Computed values

Compound	Theory	Si-F distance (new bond in the first product) [Å]	Si-F Mayer bond order (new bond in the first product)	Hirshfeld charge on the Si in the first product [e]	Si-Cl distance (new bond in the second product) [Å]	Si-Cl Mayer bond order (new bond in the second product)	Hirshfeld charge on the Si in the second product [e]
the gas-phase ligand exchange SiHCl3 + SiF4 → SiHCl2F + SiClF3	ωB97X-D3(BJ)	1.59	1.15	0.43	2.00	1.28	0.59